Computed values

the niobium nickel platinum silicide Nb<sub>2</sub>NiPtSi<sub>4</sub> (space group P-4m2, No. 115) was studied in PET-OMat-S (machine-learned potential), where its E<sub>mix</sub> (ref. NbNiSi<sub>2</sub> and NbPtSi<sub>2</sub>, both P4/nmm) equals -24.16 meV/atom.